DFT results

With r²SCAN with HSE06 band edges, we obtain for C on O's site in MgZnO2 [Pmc21] (an ordered alloy, on the 2a site with 2 Mg + 2 Zn neighbours at a mean 1.98 Å) (remark: a further charge may be stable) a highest stable charge of 6 e and a lowest stable charge of -1 e.
With DD-RSH-CAM, we obtain for K on Al's site in GaAl7N8 [Cm] (an ordered alloy, on the 2a site with 4 N neighbours at a mean 1.90 Å) (remark: a further charge may be stable) a highest stable charge of 2 e.
With r²SCAN+rVV10 with HSE06 band edges, we obtain for a B_{i} center in B1 lead selenide (remark: a lower state may be missing; a further charge may be stable; this method missed its lab check) a highest stable charge of 3 e and a lowest stable charge of 0.00 e.
Calculations on a Zn_{In} center in ordered In0.25Al0.75P [P-43m] (chemically ordered alloy) with HSE (remark: not checked against measurements) yield a highest stable charge of 0.00 e and a lowest stable charge of -1 e.